- cubic TaTcIrAl in F-43m, (1 1 0) surface plane, 13.1 Å thick layer: rev-vdW-DF2 (remark: doubtful: it includes the strain energy of another functional's geometry) surface energy 2.93 J/m²